Ta4MoFe(102) surface [P4/mmm] was studied in r²SCAN, where its electron work function equals 4.2 eV.
CrB-type ThRu was studied in r²SCAN, where its calculated electronic band gap equals 0.0 eV.
Within the RPA on formation and cohesion (on r2SCAN's orbitals), Li(NH3)BH4 [Pnma] is found to have an atomisation energy per atom within the random phase approximation (RPA) of 3.15 eV atom⁻¹ and a RPA formation energy of -0.345 eV atom⁻¹.
Within r²SCAN, Heusler Co2TiAl is found to have a mass per unit volume of 6.49 g/cm3, an energy relative to competing phases of -81 meV/atom, an atomization energy per atom of 5.04 eV atom⁻¹ and an electronic density of states at the Fermi level N(E_F) of 0.25 per eV per atom.
CrF5 [Pbcm] (bands: r2scan, kelvin: 600) was studied in r2SCAN+DMFT on the frontier bands at 600 K, paramagnetic, where its PM-phase bandgap E_g with the frontier bands treated in DMFT equals 5.0 eV and its single-axis long-lived local moment of the paramagnetic phase with the frontier bands treated in DMFT equals 1 μB.
LiZn2InSe4(102) surface [I-42m] was studied in r2SCAN+rVV10, where its surface energy σ equals 0.6 J m-2.
MgAl2Te4 [I-4] was studied in HSE06, where its calculated electronic band gap equals 3.0 eV.
Within r²SCAN, NaLi2Bi(110) surface [Fm-3m] is found to have a surface energy σ of 0.5 J m-2.